Within PET-OMat-S (machine-learned potential), AgCuCl2 [R-3m] (at 12 GPa) is found to have a volume of 16.2 Å³ per atom.